According to vdW-DF2, oxygen atom adsorbed on the clean (110) facet of RuAl (coverage of 1.00 nm⁻²) has a shortest bond from adsorbate O to surface Al of 1.80 Å.
At the scalar-relativistic LDA level, the bromine–ruthenium neutral-atom pair in isolation (lowest electronic state found, head-on collision, vs. center-of-mass energy) (remark: not checked against measurements) shows a distance of closest approach (at 1000 eV) of 0.638 Å and a distance of closest approach (at 3000 eV) of 0.460 Å.
At the LAK on r²SCAN geometries level, a Zn atom (bonded to 5 O; 3.26 Å from the defect) at interstitial H (charge -1; as H on metal; nearest metals Zn at 1.6 Å, Zn at 1.8 Å, Ga at 2.8 Å, Ga at 2.9 Å and Ga at 3.1 Å) in amorphous oxide of Ga and Zn in the atomic ratio 1:2 (remark: such values missed their lab check; a learned potential made the glass; usually not the lowest form at this charge) shows a quadrupole coupling C_Q of ⁶⁷Zn of 17.1 MHz.
According to PBEsol + transition-state theory with r²SCAN vibrations, the Mo adatom on Mo/Si-terminated A15 Mo3Si(211) (unreconstructed surface, lowest-energy termination) (remark: the same calculation in r2SCAN missed its lab check on pure metals' adatoms; this ideal face wouldn't be stable in equilibrium) has a log10 of the defect's own diffusion coefficient in cm²/s at 300 °C (along [01-1]) of -18.3, a log10 of the surface mass-transport diffusivity δD in cm³/s at 100 °C (along [01-1], stoichiometric crystal) of -46.4, a log10 of the surface mass-transport diffusivity δD in cm³/s at 300 °C (along [01-1], stoichiometric crystal) of -33.6 and a log10 of the surface mass-transport diffusivity δD in cm³/s at 400 °C (along [01-1], stoichiometric crystal) of -30.0.
According to DFT-HSE06, the Fe_Si defect in 3C-silicon carbide in F-43m has a distance from the Fe atom to its nearest neighbour, C (charge +2) of 1.89 Å, a displacement of the Fe atom from the lattice site (charge +2) of 0.01 Å, a distance from the Fe atom to its nearest neighbour, C (charge +1) of 1.93 Å, a displacement of the Fe atom from the lattice site (charge +1) of 0.01 Å, a distance from the Fe atom to its nearest neighbour, C (charge 0) of 1.97 Å and a displacement of the Fe atom from the lattice site (charge 0) of 0.01 Å.
At the CCSD(T)//PBE0-D3(BJ) level, the gas-phase reaction TaCl4(iPr-amd) → TaCl4 + iPr-amd (iPr-amd: N,N'-diisopropylacetamidinato) (remark: not checked against measurements) shows a bond dissociation enthalpy at 298 K of 402.7 kJ/mol.
According to DFT-HSE06, N on O's site in amorphous In-Ga oxide (In:Ga = 1:1) (at an O site originally bonded to Ga at 1.82 Å, Ga at 2.01 Å, In at 2.16 Å, In at 2.20 Å) (remark: a learned potential made the glass; not checked against measurements, and a related check on crystals missed; a single hole may be bound too weakly; one site in one model; includes a lasting rearrangement of the glass) has a transition level below conduction band (0/-1) of 0.71 eV and a transition level above valence band (0/-1) of 1.85 eV.
According to DFT-PBEsol, lanthanum-doped ZrO2, monoclinic P21/c polymorph, 6.25% cation-site substitution, 1.56% of O sites vacant as compensation (on a (001) polar-phase template at -3% epitaxial strain, in its own energetically favored orientation, one Zr30La2O63 quasirandom configuration) (remark: not checked against measurements) has a shortest edge of the pseudocubic cell of 4.924 Å, a middle edge of the pseudocubic cell of 5.126 Å and a longest edge of the pseudocubic cell of 5.419 Å.